DFT-HSE06 gives W(Ce) in fluorite cerium(IV) oxide (1 out of 16) a calculated largest spacing between adjacent energy levels near the Fermi level of 2.673 eV, a calculated gap between the highest occupied and lowest unoccupied levels of 0.542 eV, a total spin magnetic moment of the cell of 2 μ_B and a maximum spin magnetic moment on a single atom of 1.343 μ_B. When undoped CeO2 (Fm-3m) is measured, the band gap is 3.2 eV (approximate value).

PET-OMat-S (machine-learned potential) gives CrIr₅ (P4/mmm) a bulk modulus of 313 GPa.

DFT-PBEsol predicts that CaFeO₂Cl (C2/m) (remark: not the ground state; doubtful: the moment doesn't fit the electron count, so bands are partly filled on this k-mesh) has a N(E) within ~0.4 eV of E_F of 0.416 states/eV per atom, a near-E_F spin polarization of -45.57 % and a maximum spin magnetic moment on a single atom of 3.062 μ_B.

HSE06+D3(BJ) predicts that neutral Iᵢ in hafnium(III) iodide (P3̄1m) (I-rich case, periodic cell with 24 atoms) (remark: doubtful: it includes the strain energy of another functional's geometry) has an energy of formation of 0.04 eV.